First-principles data

compound & space group & case & theory & remark & result \\
\hline
Ti5Se4 & I4/m, #87 & (001) surface plane, 3.4 Å thick & HSE06 & doubtful: the gap is so narrow that the bands may be crossed or inverted & calculated Eg (direct) 0.062 eV \\
Nb8Rh & I4/mmm, #139 & (110) surface plane, 13.7 Å thick & r²SCAN+rVV10 & - & γ_surf 2.8 J/m2 \\
HfAuAl & F-43m, #216 & neutral antisite Hf on the Al sublattice (Hf_{Al}), supercell size: 48 atoms, reference: pure elements & r2SCAN & - & E_f 3.0 eV \\
Y5HfP6 & C2/m & (010) surface, 11.7 Å film & PBEsol & - & calculated E_gap 0.0 eV \\
Ru4RhAl5 & P4/mmm, #123 & (101) surface plane, 8.7 Å thick & mBEEF & - & density of electronic states g(E) within roughly 0.2 eV on either side of the Fermi level 0.585 states/eV per atom \\
V7Mo2 & C2/m & - & PBEsol & - & density of electronic states g(E) within roughly 0.2 eV on either side of the Fermi level 1.337 states/eV per atom; Voigt–Reuss–Hill shear modulus 44.71 GPa; Young's modulus (Voigt–Reuss–Hill average) 125.4 GPa; Poisson's ratio from the Hill-averaged bulk and shear moduli 0.402; polycrystalline longitudinal sound velocity 6.022 km/s; aggregate shear-wave velocity VS 2.437 km/s \\
In2GaAl5N8 & Cm & neutral N vacancy (site 8 of 8), 32-atom cell, from the pure elements & PET-OMat-S+D3(BJ) (machine-learned potential) & - & E_f 3.8 eV \\
NbMoSi & P31m, #157 & Ga atom occupying a Si lattice site (Ga_{Si}) (9-fold site), site fraction 1/9 & PBEsol & - & density of electronic states g(E) within roughly 0.4 eV on either side of the Fermi level 0.470 states/eV per atom \\
Ta2W3Mo2 & R-3m, #166 & (0001) surface plane, 12.9 Å thick & HSE06 & doubtful: it includes the strain energy of another functional's geometry & γ_surf 4.4 J/m2 \\
Li2TlAsI6 & - & (11-20)-oriented slab, with a thickness of about 11 Å, orientation given in the ordered crystal's own axes & r2SCAN & - & calculated Eg (direct) 1.856 eV \\
Sc2BiO2 & I4/mmm, #139 & (101) surface plane, 3.5 Å thick & WC & doubtful & work function 3.5 eV \\
NiCu2 & P-3m1 & (0001) surface, 18.4 Å film & LDA & - & calculated E_gap 0.0 eV \\